{"formula": "CdSnSSe", "sg": "#186", "xc": "HSE06+BSE", "median of the energy distribution of optical transitions [eV]": 3.733}
{"formula": "AgBC4N4", "sg": "P-43m", "case": "+0.8% biaxial strain in the (001) plane", "xc": "PBEsol", "median of the energy distribution of optical transitions [eV]": 7.561, "E_strained − E_unstrained [meV/atom]": 0.087, "average in-plane normal stress (+ tensile, − compressive) [GPa]": 0.111}